DFT results

[r2SCAN0] cubic PoO₂ (space group Fm-3m), Te_Po, 1 out of 16: theoretical max. energy gap near EF = 3.231 eV, theoretical highest occupied to lowest unoccupied eigenvalue gap = 3.231 eV
[r²SCAN] Bi₂Sb₂Se₃Te₃, I_Se (3-fold site) in a sheet, 1 out of 6: lattice parameter along the a axis = 4.327 Å, length of lattice vector b = 7.348 Å, out-of-plane distance between the outermost atoms = 7.597 Å, ⟨dNN⟩ (dopant site, 3-fold coordination) = 3.245 Å, relative change in area per atom = 3.536 %
[r²SCAN] monoclinic Rb₄IrO₄ (space group C2/m): V/N = 21.4 Å3/atom
[r²SCAN] monoclinic SrCaU₂O₈ (space group P2/m): V/N = 13.2 Å3/atom
[r²SCAN] rhombohedral HfZrCS (space group R3m): lattice parameter along the a axis = 3.388 Å, unit cell dimension c = 18.33 Å
[r²SCAN] anti-CdI2-type Ti2O (space group P-3m1), Bi substituting for Ti, 1 in 18: substitutional energy = 3.87 eV
[PET-MAD-S 1.6 (machine-learned potential)] hexagonal Mo₃Ru₅ (space group P-6m2) (remark: without LO-TO splitting): highest phonon wavenumber at q = 0 (without LO–TO splitting) = 220 cm⁻¹
[HISS+SOC] orthorhombic LaYSi₂ (space group Amm2): DOS within ~0.4 eV of EF = 0.518 states/eV per atom, E_mix (ref. LaSi and YSi, both Cmcm) = 38.54 meV/atom
[HSE] Co2NiB (space group C2): DOS within ~0.4 eV of EF = 0.249 states/eV per atom, spin polarisation near the Fermi level = -17.37 %, largest local spin magnetic moment μ_spin = 2.058 Bohr magnetons
[HISS] tetragonal ordered Sn₀.₈Ge₀.₂Se(110) surface (space group I4), d_slab = 13.1 Å (remark: doubtful: it includes the strain energy of another functional's geometry): surface energy γ = 0.12 J m-2
[HISS] ZrTa8Nb2, (001) film, about 7 Å thick (on the ordered crystal's own axes), with W for the outermost Ta: vacuum work function = 3.86 eV
[r²SCAN] rhombohedral Ba₄ZrTaRu₂O₁₂ (space group R-3m) (remark: doubtful: the cell and its end members may not have kept one structure): E_mix (ref. Ba₄ZrRu₃O₁₂ and Ba₄ZrTa₃O₁₂, both R-3m) = -46.03 meV/atom
[LDA] orthorhombic Ru₃Ir(100) surface (space group Imm2), d_slab = 6.8 Å (remark: doubtful: it includes the strain energy of another functional's geometry): surface energy γ = 4.19 J m-2
[r2SCAN+SOC] cubic Pa₃As₄ (space group I-43d), Asᵢ⁰, 28-site supercell: DOS within ~0.4 eV of EF = 1.518 states/eV per atom
[GGA-PBEsol] SnGe3 (space group R-3): enthalpy of formation = 0.10 eV atom⁻¹
[LDA] monoclinic PtBr₂I₂ (space group C2/m), S_Br, 1 out of 10 (remark: doubtful: it includes the strain energy of another functional's geometry): substitutional energy = 1.89 eV